Compound & Theory & Result \\
\hline
Σ3(111) grain boundary in W with F at interstitial site 1 & r2SCAN (VASP, on a learned potential's structure, coarse mesh) & GB segregation energy E$_{seg}$ per defect -2.47 eV; E$_{GB}$ 0.415 J m-2 \\
insertion of SiH(SiH$_3$) into the H$_3$Sn–PH$_2$ bond & OrbMol (a learned potential, on PBE0 structures) & entrance-channel well depth 110.18 kJ/mol; activation barrier for insertion -50.54 kJ/mol; net energy change from reactants to products -235.25 kJ/mol \\
O/Ir/Ir/Os(0001) at +2% strain & the mean of r2SCAN and BEEF-vdW & ΔE$_{ads}$(O, θ = 1/4 ML) -1.93 eV; perpendicular stretch frequency ν$_⊥$ of O adatoms at 1/4 ML 458 1/cm; energy change on swapping the surface and subsurface layers under oxygen 0.00 eV atom⁻¹ \\
oxygen on a monolayer of Ru on Rh on Ru(0001) at +1% strain & BEEF-vdW (Quantum ESPRESSO) & ΔE$_{ads}$(O, θ = 1/4 ML) -2.96 eV; perpendicular stretch frequency ν$_⊥$ of O adatoms at 1/4 ML 469 1/cm \\